## the reaction Mo((CH3)3CN)2(C2H5)Cl* → Mo((CH3)3CN)2(C2H4)Cl* + H* on Mo(110)
optB88-vdW//rev-vdW-DF2 results
remark: the same calculation in rev-vdW-DF2 missed its lab check; a bond is so stretched that an adsorbate may be little more than its pieces
barrier height from the adsorbed reactant to the transition state: 0.64 eV

## aqueous conversion of [Ta(NO3)(OH)4(H2O)] (distorted octahedral, singlet, ligand bound by 1 O) to [Ta(NO3)(OH)4] (octahedral, singlet, ligand bound by 2 O), balanced by liquid water; ligand, in any protonation state: nitrate
ωB97M-V/SMD//B3LYP-D4 with no outer waters results
remark: not checked against measurements
standard Gibbs energy change at 25 °C: 9.3 kJ/mol

## F on O's site in amorphous In-Ga-Zn oxide (In:Ga:Zn = 1:1:2), charge +1, as a fluoride ion, with F bonded to Zn at 2.08 Å, In at 2.20 Å, In at 2.37 Å
r2SCAN meta-GGA results
remark: a learned potential made the glass
wavenumber of the highest harmonic normal mode of the defect in a frozen host: 357 cm-1
Bader partial charge on that fluorine: -0.80 e

## the gas-phase ion-pair formation e⁻ + Mo(NtBu)Cl2 → MoCl2⁻ + NtBu⁺ (rearranged) + e⁻
PBE0-D3(BJ)//ωB97X-D3(BJ) results
remark: not checked against measurements
thermodynamic energy threshold E_thr at 0 K: 8.33 eV

## B2 Ba1 Ir2 in I4/mmm, r2SCAN-optimized geometry
r²SCAN + SOC + Boltzmann transport with a constant mean free path results
remark: the same calculation in r2SCAN missed its lab check
295 K ordinary Hall coeff. (low field, B along a, − for electrons, + for holes): -9.01 ×10⁻¹⁰ m³/C
normal Hall coefficient at 295 K in a weak magnetic field parallel to c (negative for n-type conduction): 13.6 ×10⁻¹⁰ m³/C
ordinary Hall effect (OHE) coefficient averaged over orientations at 295 K (weak field, negative for electrons): -1.49 ×10⁻¹⁰ m³/C

## ZrO2 in its polar orthorhombic Pca2₁ form with Ge replacing 12.5% of the cations, the dopants placed on neighbouring sites, uniform P → −P switching, polar ↔ spacer layer conversion, unstressed Zr28Ge4O64 cell
r²SCAN+rVV10 results
saddle-point volume per cation site: 33.49 Å^3
theoretical bandgap (at the transition state): 4.28 eV

## bare (100) face of TiN, reaction MoO2Cl2 → MoO2Cl* + Cl* at a full inhibitor layer of acetylacetone (enol) (bound by Hacac → C5H7O2* + ½ H2; 3.4 per nm²), cell footprint 1.78 nm², gas pressure set to 10 Pa
transition-state theory on r²SCAN+rVV10 results
remark: not checked against measurements; the adsorbed precursor is ionized, so this holds only at about one per cell; the product can fall back, so it assumes a further step that takes 1 s; with estimated vibrations
log10 of net reaction events per site per second at 250 °C, disregarding competing reactions: -4.8
log10 of net reaction events per site per second at 400 °C, disregarding competing reactions: -6.8
log10 of net reaction events per site per second at 550 °C, disregarding competing reactions: -8.1

## oxygen vacancy (V_O) close to the interface between amorphous SiO2 and amorphous InGaZnO4 (model 2), 5.4 Å into the amorphous SiO2 from interface 1, total charge 0, reaction: Si-Si + H2O → Si-OH + H-Si
r2SCAN meta-GGA results
remark: one path at one site in one model; may include a change elsewhere in the stack; not checked against measurements
E_IS relative to neutral site + H2O(g): -0.57 eV
transition-state energy relative to the isolated neutral site and gas-phase H2O: 1.85 eV
E_FS − E(site⁰) − E(H2O, gas): -0.62 eV

## an isolated pair of neutral P and Cr atoms, lowest electronic state found, head-on collision, by centre-of-mass energy
scalar-relativistic MP2 results
remark: not checked against measurements; less sure, as one determinant describes the pair poorly
closest-approach distance at 30 eV: 1.159 Å

## amorphous InGaZnO4 with 6.9×10¹⁴ OH/cm², reaction O-H* + Ru(tmm)(CO)3 → O-Ru(CO)3(tmm·H)* (Ru(tmm)(CO)3 = tricarbonyl(trimethylenemethane)ruthenium) at a full inhibitor layer of butanethiol (bound by BuSH + OH* → C4H9S* + H2O; 5.2 per nm²), cell footprint 1.16 nm², gas pressure set to 10 Pa
transition-state theory on rev-vdW-DF2//r²SCAN+rVV10 results
remark: not checked against measurements; from a constrained structure, not a true saddle; one patch of a glass that a learned potential made; the slab has a lower form; with estimated vibrations
log10[k(250 °C)/s⁻¹] for the adsorbed precursor state reacting: -36.2

## the gas-phase silylation Co(CH2CHCH2)(CO)3 + SiH4 → Co(SiH3)(CO)3 + CH3CHCH2
PBE0-D3(BJ)//ωB97X-D3(BJ) results
remark: not checked against measurements; part of the path wasn't followed, so the barrier may be higher
H(TS) − H(separated reactants) at 298 K on the singlet (S = 0) surface: 86.7 kJ/mol

## zinc-blende Ge0.5Si0.5 in F-43m, N interstitial defect, ordered host, 1×10²⁰ defects per cm³ in charge state -1, excluding free-carrier scattering
r²SCAN + T-matrix and Boltzmann transport results
remark: this method missed its lab check on dopants that give free carriers; the real, disordered material conducts heat much less well
κ_lat at 300 K with boundary scattering (L = 20 nm): 7.77 W m-1 K-1
κ_lat at 300 K with boundary scattering (L = 100 nm): 15.9 W m-1 K-1
κ_lat at 300 K with boundary scattering (L = 1000 nm): 28.9 W m-1 K-1

## amorphous TiO2 with 4.1×10¹⁴ OH/cm², reaction O-H* + hexyne → O-(hexyne·H)* (hexyne = 3-hexyne), cell footprint 1.46 nm², gas pressure set to 10 Pa
transition-state theory on HSE06-D3(BJ)//r²SCAN+rVV10 results
remark: r2SCAN+rVV10 missed its lab check on sticking probabilities; one patch of a glass that a learned potential made; the saddle may be that of another motion
Arrhenius activation energy of the surface reaction starting from the adsorbed state at 250 °C: 1.09 eV
log10[k(250 °C)/s⁻¹] for the adsorbed precursor state reacting: 1.1
lg(k_rev/s⁻¹), T = 250 °C: -0.1
log10 of the one-way (forward) rate per site in s⁻¹ at 250 °C, with no reverse reaction: -2.2

## reaction Rh(acac)3* → Rh(CH3C(O)CHC(CH2)O)(acac)2* + H* on Rh(111) precovered with 5.1 O per nm², 1.57 nm² cell, acac: acetylacetonate
harmonic transition-state theory on optB88-vdW//rev-vdW-DF2 results
remark: the same calculation in rev-vdW-DF2 missed its lab check on clean surfaces' barriers; any barrier to entering the layer is left out; may be too fast, as any rise to the separated fragments isn't counted
log₁₀ of the reaction probability per gas-surface collision at 300 °C, without blocking by the layer: 0.0

## perovskite SrTiO3:Y,Nb (1 Y_Ti + 1 Nb_Ti per 8 f.u.), most stable arrangement identified, P1 cell fully relaxed at 0 GPa
DD-PBE0 on r²SCAN+rVV10 geometries results
remark: not checked against measurements
theoretical bandgap: 3.82 eV

## Σ3 asymmetric tilt GB in fcc Cu, (11 11 -7) plane of one grain facing (-1 -1 17) of the other, tilt axis [1-10]
DFT (PBEsol) results
remark: not checked against measurements
work of separation, W_sep: 3.07 J m-2

## single Re atom on free-standing ML 1H-TaS2 with one empty S column
RPBE on rev-vdW-DF2 geometries results
remark: the same calculation in r2SCAN+rVV10 missed its lab check
energy of the lowest-energy site referenced to the adatom on the pristine sheet: -0.59 eV
energy at the through-sheet saddle point with respect to an adatom on the defect-free sheet: 2.00 eV

## silicon in Fd-3m, (110) facet, 19.2 Å slab model cut between planes separated by 1.92 Å, positions optimized in a (1×1) cell, silicon site 0.70 Å deeper than the outermost atom
r2SCAN meta-GGA results
outward displacement from the ideal bulk position: -0.51 Å
in-plane displacement from the bulk position: 0.39 Å
Bader charge: -0.28 e
closest Si–Si separation: 2.303 Å

## clean tungsten (110) versus OH-terminated amorphous SiO2 (4.1 OH/nm²), initial uptake of (tert-butylimido)tris(dimethylamido)tantalum after the inhibitor aniline (100 Pa; a full layer wherever it stays), under 10 Pa of precursor
transition-state theory on rev-vdW-DF2//r²SCAN+rVV10 (no better than guessing on published processes) results
remark: this method missed its lab check on sticking probabilities; first steps on ideal surfaces, not a film's selectivity; one patch of a glass that a learned potential made; the slab has a lower form; this approach missed its lab check on selectivity; uptake on W(110) is rough
log10[uptake rate on W(110) / uptake rate on SiO2] at 150 °C: -4.5
log10[uptake rate on W(110) / uptake rate on SiO2] at 250 °C: -5.7
log10[uptake rate on W(110) / uptake rate on SiO2] at 350 °C: -6.3

## SrTiO3 (perovskite, 4 f.u. cell, 1 La in place of Sr, 1 Al in place of Ti), lowest arrangement found, (111) film at 0% biaxial strain, space group P1, pseudocubic axes a ≤ b ≤ c
DFT (PBEsol) results
remark: not checked against measurements; functionals disagree on how polar it is; for one orientation of the dopants; the cell is polar, so this may be a frozen ferroelectric's response; omits the quantum motion that keeps real SrTiO3 non-polar; includes local shifts around the defects
ionic polarization calculated from formal charges: 3.9 μC/cm²

## initially bare AlN(10-10), after adsorbing 3.2 HCl per nm², 0.93 nm² cell
HSE06//r²SCAN+rVV10 results
valence band edge of the top half of the slab, referenced to the vacuum level: -7.62 eV
lowest unoccupied eigenvalue of the upper half of the slab, aligned to the vacuum level: -3.14 eV

## methylated amorphous SiO2 (a model of SiOCH), with 2.8 Si-CH3 and 1.4 OH per nm², Ge2H6 adsorbed, 1.45 nm² cell, gas at 10 Pa
transition-state theory on HSE06-D3(BJ)//r²SCAN+rVV10 results
remark: not checked against measurements; one patch of a glass that a learned potential made; the slab may have a lower form
log₁₀ of the equilibrium fractional surface coverage of the undissociated molecule at 250 °C, reactions excluded: -6.8

## Cu2O(100) slab with 5.6 bridge-bonded OH per nm² (native Cu oxide model), reaction Ru(EtCp)2 → C14H17Ru* + H* (by C-H scission, and then H2O leaves to the gas; Ru(EtCp)2 = bis(ethylcyclopentadienyl)ruthenium) at a full inhibitor layer of acetic acid (bound by AcOH + OH* → C2H3O2* + H2O; 5.6 per nm²), less one molecule per cell,, in-plane cell area 1.43 nm²
r²SCAN+rVV10 results
Bader charge on the reacting Cu atom in the transition state: 0.60 e
Bader charge on the reacting O atom in the transition state: -1.21 e
Bader charge on the reacting C atom in the transition state: -0.42 e
Bader charge on the reacting H atom in the transition state: 0.43 e

## amorphous In-Zn mixed oxide with a molar In-to-Zn ratio of 1:1, O atom (bonded to 3 In and 1 Zn at 2.02 to 2.19 Å), pristine, quenched model 3
HSE06 on r²SCAN geometries results
remark: such values missed their lab check; a learned potential made the glass
¹⁷O NMR quadrupolar coupling parameter C_Q: -3.17 MHz

## Na adatom on a freestanding 2H-WSe2 monolayer
rev-vdW-DF2 results
preferred charge state when the Fermi level lies at the middle of the band gap: 1 e

## free-standing (111) slab of cubic (Fm-3m) HfO2 with 5 cation layers, 44 Å² surface cell, 4 H2O added to each of the top and bottom faces
LDA on r²SCAN+rVV10 geometries results
remark: not checked against measurements; the film left that phase as it relaxed, and what it became depends on the search; some molecules are loosely bound and turn easily; sensitive to the arrangement of H
absolute electrostatic potential energy difference between the vacuum regions on either side of the slab: 0.07 eV

## gas-phase reaction WCl(NH2)5 → WCl(NH2)4 + NH2
ωB97M-V//PBE0-D3(BJ) results
remark: not checked against measurements
bond dissociation energy at 298 K (as an enthalpy): 182.4 kJ/mol
Gibbs energy change on reaction at 298 K and 1 bar: 127 kJ/mol
Gibbs energy change on reaction at 500 K and 1 bar: 90 kJ/mol
Gibbs energy change on reaction at 700 K and 1 bar: 53 kJ/mol

## a single H adatom on Ti(0001)
DFT (PBEsol) results
remark: the program warned about an electronic state
d_TS(ad–Ti), shortest, lowest-barrier hop: 1.90 Å
adatom height at the transition state of the easiest hop, relative to the clean surface's outermost atom: 1.17 Å
abs(m_s) of the adatom from Hirshfeld partitioning, saddle point of the lowest-barrier hop: 0.01 μB

## gaseous GaMe2Br, name: bromodimethylgallium
r²SCAN-D4//ωB97X-D3(BJ) results
remark: this method's mean absolute error is over its lab check's limit
ionisation energy (vertical): 9.34 eV

## amorphous ZrO2/amorphous Al2O3 heterostructure, O atom (bonded to 2 Al at 1.84 to 1.92 Å and 1 Zr at 2.10 Å; 2.2 Å from the defect's centre; 0.4 Å into the amorphous Al2O3 from the interface) at an O vacancy (charge +2; 0.6 Å into the amorphous ZrO2 from the interface) in a stack
HSE06 ΔSCF results
remark: atoms' shifts narrowly missed their lab check; one small model of the interface; includes a wider rearrangement of the stack
ΔE_B(O 1s) relative to the same atom in the defect-free system: 1.26 eV

## bare Ru(0001), reaction [C6H15O3Si]* + Hf(MeCp)2Me(OMe) → Me* + [C6H15O3Si]Hf(MeCp)2(OMe)* (Hf(MeCp)2Me(OMe) = methoxo(methyl)bis(methylcyclopentadienyl)hafnium) at a full inhibitor layer of trimethoxy(propyl)silane (bound by Si(nPr)(OMe)3 → SiC6H15O3* + ½ H2; 1.9 per nm²), 1.57 nm² cell
r²SCAN+rVV10 results
remark: not checked against measurements
transition-state energy relative to the separated reactants: 1.38 eV
barrier height measured from the adsorbed state: 2.20 eV
final-state energy with products adsorbed, relative to reactants at infinite separation: 0.09 eV

## gas-phase reaction Ga(iPr)3 → GaH(iPr)2 + propene
CCSD(T)//PBE0-D3(BJ) results
remark: the same calculation in ωB97M-V missed its lab check
H_TS − H_reactants at 298 K, single step: 134.4 kJ/mol